Calculated properties

HISS run on α-quartz SiO2 (P3221), S on O's site next to Zr on Si's site, net spin 1 μB at charge +3 and 0 μB at charge +2, in a metastable form at charge +2 (remark: it has rearranged away from the named sites; an unsure charge correction; such values missed their lab check) finished: relaxation energy (charge +3, from the geometry of charge +2) = 2.01 eV, relaxation energy (charge +2, from the geometry of charge +3) = 1.52 eV